Computed values

amorphous SiO2 with 4.1 OH per nm², reaction [C4H7O2]* + MoCl5 → Cl* + [C4H7O2]MoCl4 at a full inhibitor layer of butanoic acid (bound by nPrCOOH + OH* → C4H7O2* + H2O; 3.4 per nm²), less one molecule per cell,, 1.45 nm² cell
functional: r2SCAN+rVV10
remark: one patch of a glass that a learned potential made; the slab has a lower form
net Bader charge of the reacting Si atom at the TS: 3.26 e
net Bader charge of the reacting O atom at the TS: -1.25 e
net Bader charge of the reacting Mo atom at the TS: 2.18 e
net Bader charge of the reacting Cl atom at the TS: -0.63 e